Computed values

| compound | symmetry | case | functional | result |
|---|---|---|---|---|
| PbZrO3 | Pbam | Ag at the Pb position (8-fold site), 1 out of 8 | r2SCAN+rVV10 | substitution energy 3.24 eV |
| RbCdInI6 | P312 | - | r2SCAN meta-GGA | directional harmonic mean hole mass ⟨1/m_h*⟩⁻¹ 1.228 m0; Hill shear modulus 4.57 GPa; E_VRH 12.08 GPa; single-crystal elastic constant C11 25.12 GPa; single-crystal elastic constant C12 12.13 GPa; single-crystal elastic constant C13 8.11 GPa |
| Cu3Sn | Pm-3m | (111) surface, 8.8 Å film | r2SCAN meta-GGA | work function φ 4.66 eV |
| Pb5SnSSe5 | P1 | - | TASK | calculated largest gap near E_F 1.184 eV; calculated HOMO-LUMO energy gap ΔE_HL 1.184 eV |